Calculated properties

compound, system, theory, remark, result
"amorphous multicomponent oxide with In, Ga and Zn cations in a mole ratio of 1:3:6", "O atom (bonded to 1 Ga and 3 Zn at 1.88 to 2.10 Å) (the lower in coupling of 2 such), defect-free quenched configuration #8", LAK on r2SCAN geometries, such values missed their lab check; a learned potential made the glass, ¹⁷O NMR quadrupolar coupling parameter C_Q -1.74 MHz
a-InZnO (In:Zn = 1:2), "O atom (bonded to 4 In at 2.13 to 2.53 Å), defect-free quenched configuration #3", r2SCAN with semicore states, such values missed their lab check; a learned potential made the glass, ¹⁷O NMR quadrupolar coupling parameter C_Q 2.33 MHz
a-InGaO (In:Ga = 3:1), "O atom (bonded to 2 In and 1 Ga; 2.81 Å from the defect) at interstitial H (charge -1; as H on metal; nearest metals In at 1.9 Å, In at 2.0 Å, Ga at 2.7 Å, In at 3.2 Å and In at 3.2 Å)", HSE06 on r2SCAN geometries, such values missed their lab check; a learned potential made the glass; usually not the lowest form at this charge; includes a lasting rearrangement of the glass, ¹⁷O NMR quadrupolar coupling parameter C_Q 6.09 MHz
"amorphous multicomponent oxide with In, Ga and Zn cations in a mole ratio of 2:3:1", "O atom (bonded to 2 In and 1 Ga; 3.01 Å from the defect) at interstitial H (charge -1; as a hydroxyl; nearest metals In at 2.6 Å, In at 2.7 Å, In at 2.7 Å, In at 2.8 Å and In at 2.9 Å)", HSE06 on r2SCAN geometries, "such values missed their lab check; a learned potential made the glass; it may ionize in a larger cell; metals trap two of the electrons, and in HSE06 such forms are almost never as stable as charge +1; includes a lasting rearrangement of the glass", ¹⁷O NMR quadrupolar coupling parameter C_Q 6.30 MHz
a-InGaO (In:Ga = 1:2), "O atom (bonded to 1 In and 2 Ga; 3.04 Å from the defect) at an O vacancy (charge 0; the missing O was bonded to 2 In and 2 Ga; nearest metals In at 1.8 Å, Ga at 2.1 Å, Ga at 2.1 Å, In at 2.6 Å and Ga at 3.3 Å)", r²SCAN, such values missed their lab check; a learned potential made the glass, ¹⁷O NMR quadrupolar coupling parameter C_Q 5.32 MHz; electric-field-gradient (EFG) asymmetry η 0.81
amorphous-phase Ga2O3, "O atom (bonded to 4 Ga; 3.72 Å from the defect) at interstitial H (charge +1; as a hydroxyl; nearest metals Ga at 2.5 Å, Ga at 2.5 Å, Ga at 2.6 Å, Ga at 2.8 Å and Ga at 2.8 Å)", HSE06 on r2SCAN geometries, such values missed their lab check; a learned potential made the glass, ¹⁷O NMR quadrupolar coupling parameter C_Q -3.39 MHz
a-InZnO (In:Zn = 2:1), "O atom (bonded to 3 In and 1 Zn; 2.25 Å from the defect) at interstitial H (charge -1; as H on metal; nearest metals In at 1.7 Å, Zn at 1.8 Å, In at 2.1 Å, In at 3.3 Å and In at 3.4 Å)", r²SCAN, such values missed their lab check; a learned potential made the glass; usually not the lowest form at this charge, ¹⁷O NMR quadrupolar coupling parameter C_Q 1.53 MHz; electric-field-gradient (EFG) asymmetry η 0.66
"amorphous multicomponent oxide with In, Ga and Zn cations in a mole ratio of 10:1:1", "O atom (bonded to 3 In; 2.66 Å from the defect) at an O vacancy with one H 3.6 Å away (charge -1; as H on metal; the missing O was bonded to 3 In and 1 Zn; the metals nearest to the vacant site are In at 1.7 Å, In at 2.0 Å, In at 2.3 Å, In at 3.5 Å and In at 3.9 Å)", LAK on r2SCAN geometries, "such values missed their lab check; a learned potential made the glass; it may ionize in a larger cell; metals trap two of the electrons, and in HSE06 such forms are almost never as stable as charge +1", ¹⁷O NMR quadrupolar coupling parameter C_Q 4.49 MHz
amorphous-phase In2O3, "O atom (bonded to 4 In at 2.07 to 2.49 Å), defect-free quenched configuration #5", LAK on r2SCAN geometries, such values missed their lab check; a learned potential made the glass, ¹⁷O NMR quadrupolar coupling parameter C_Q -1.22 MHz
"amorphous multicomponent oxide with In, Ga and Zn cations in a mole ratio of 1:1:2", "O atom (bonded to 1 Ga and 2 Zn; to 2 Ga and 1 Zn without the defect; 3.38 Å from the defect) at interstitial H (charge -1; as H on metal; nearest metals Ga at 1.6 Å, In at 2.2 Å, Zn at 2.6 Å, Zn at 2.7 Å and Ga at 3.6 Å)", r²SCAN, such values missed their lab check; a learned potential made the glass; usually not the lowest form at this charge; includes a lasting rearrangement of the glass, ¹⁷O NMR quadrupolar coupling parameter C_Q 4.98 MHz; electric-field-gradient (EFG) asymmetry η 0.39
"amorphous multicomponent oxide with In, Ga and Zn cations in a mole ratio of 2:1:2", "O atom (bonded to 1 In, 1 Ga and 2 Zn; to 1 Ga and 2 Zn without the defect; 3.21 Å from the defect) at an O vacancy holding one H (charge +1; as H on metal; the missing O was bonded to 1 In and 3 Zn; nearest metals Zn at 1.9 Å, Zn at 2.3 Å, Zn at 2.5 Å, In at 2.8 Å and Zn at 3.8 Å)", HSE06 on r2SCAN geometries, such values missed their lab check; a learned potential made the glass, ¹⁷O NMR quadrupolar coupling parameter C_Q 2.78 MHz
a-GaZnO (Ga:Zn = 5:1), "O atom (bonded to 2 Ga and 1 Zn; 3.96 Å from the defect) at interstitial H (charge -1; as H on metal; nearest metals Zn at 1.6 Å, Ga at 1.8 Å, Ga at 2.7 Å, Ga at 2.8 Å and Ga at 2.8 Å)", HSE06 on r2SCAN geometries, such values missed their lab check; a learned potential made the glass; usually not the lowest form at this charge, ¹⁷O NMR quadrupolar coupling parameter C_Q 4.81 MHz